Calculated properties

Y5Ir4Ni (space group P4/mmm), (110) surface, 7.1 Å film | BLYP | D(E) averaged from about 0.2 eV below to about 0.2 eV above EF 0.593 states/eV per atom
Al2ScSi2 (space group P-3m1, #164), (0001) surface, d_slab = 12.3 Å | SCAN+rVV10 (remark: doubtful) | D(E) averaged from about 0.2 eV below to about 0.2 eV above EF 0.410 states/eV per atom
AuY2Mg, (110)-cut slab, ~8 Å thick, outermost Au replaced by Hg | vdW-DF-cx | D(E) averaged from about 0.2 eV below to about 0.2 eV above EF 1.345 states/eV per atom
inverse Heusler CoFe2Ge, (110) surface, d_slab = 8.0 Å | r2SCAN meta-GGA | D(E) averaged from about 0.2 eV below to about 0.2 eV above EF 0.670 states/eV per atom | spin polarisation near the Fermi level -43.72 % | maximum site-projected spin moment 3.022 Bohr magnetons
Bi2AlGa (space group R3m, #160) | HISS | D(E) averaged from about 0.2 eV below to about 0.2 eV above EF 0.013 states/eV per atom
Mo2C, (11-20)-cut slab, ~10 Å thick, outermost Mo replaced by Cr | HSE06 hybrid DFT | D(E) averaged from about 0.2 eV below to about 0.2 eV above EF 0.422 states/eV per atom | spin polarisation near the Fermi level -1.67 %
In3FeSc3Ge2 (space group P-62m, #189), (10-10) surface, d_slab = 18.3 Å | HSE06 hybrid DFT | D(E) averaged from about 0.2 eV below to about 0.2 eV above EF 0.300 states/eV per atom
AgCa5 (space group C2/m, #12), (100) surface, d_slab = 12.1 Å | vdW-DF2 (remark: doubtful) | D(E) averaged from about 0.2 eV below to about 0.2 eV above EF 1.060 states/eV per atom
HfZr2TiN4 (space group C2/m) | r2SCAN+D3(BJ) | D(E) averaged from about 0.2 eV below to about 0.2 eV above EF 0.361 states/eV per atom
Ta3NbC (space group C2/m), (110) surface, 6.3 Å film | r2SCAN+SOC | D(E) averaged from about 0.2 eV below to about 0.2 eV above EF 0.794 states/eV per atom
SnIn2Ni6Sb (space group P-6m2, #187) | DFT-LDA | D(E) averaged from about 0.2 eV below to about 0.2 eV above EF 0.595 states/eV per atom
Ca2AuGa (space group Amm2), (010) surface, 4.1 Å film | HISS (remark: doubtful) | D(E) averaged from about 0.2 eV below to about 0.2 eV above EF 0.455 states/eV per atom
Al2CuPtRu2 (space group P4/mmm, #123) | HSE06 hybrid DFT | D(E) averaged from about 0.2 eV below to about 0.2 eV above EF 0.736 states/eV per atom
IrRu2Si3 (space group P4/mmm, #123), (110) surface, d_slab = 10.4 Å | DFT (PBEsol) | D(E) averaged from about 0.2 eV below to about 0.2 eV above EF 0.292 states/eV per atom
FeB2, (10-10)-cut slab, ~10 Å thick, outermost Fe replaced by Co | SCAN+rVV10 | D(E) averaged from about 0.2 eV below to about 0.2 eV above EF 0.413 states/eV per atom
Pd2Zr3Hf (space group P4mm, #99), (110) surface, d_slab = 9.3 Å | WC | D(E) averaged from about 0.2 eV below to about 0.2 eV above EF 1.045 states/eV per atom